Computed values

r2SCAN+rVV10 gives Be2I7Li3 [C2, no. 5] a density of 3.99 g/cm^3 and an E_coh of 2.88 eV per atom. r2SCAN+rVV10 gives Li4Si3Zn5 [Pmm2, no. 25] a density of 4.24 g/cm^3, an E_coh of 2.57 eV per atom and an electronic DOS g(EF) of 0.207 per eV per atom. r2SCAN gives monazite-type BiPO4 [P21/c] a density of 6.79 g/cm^3, an energy above the convex hull of competing phases of -88 meV/atom and an E_coh of 4.93 eV per atom. In the lab, BiPO4 (P21/m) shows a density of 6.323 g/cm³. r2SCAN predicts that NaAlF4 [Cmcm] has a density of 2.95 g/cm^3, an energy above the convex hull of competing phases of 2 meV/atom and an E_coh of 4.98 eV per atom. r2SCAN gives Ra2ScSbO6 [Fm-3m] a density of 8.23 g/cm^3, an energy above the convex hull of competing phases of -94 meV/atom and an E_coh of 5.51 eV per atom. r2SCAN predicts that Ba2N [P-3m1, no. 164] has a density of 4.50 g/cm^3, an E_coh of 3.54 eV per atom and an electronic DOS g(EF) of 0.57 per eV per atom. r2SCAN+rVV10 predicts that Ca3Ge2Li2Te6 [R-3m, no. 166] has a density of 4.74 g/cm^3 and an E_coh of 3.66 eV per atom. r2SCAN+rVV10 predicts that Zn3PoBr4 [P1] has a density of 5.06 g/cm^3 and an E_coh of 2.47 eV per atom.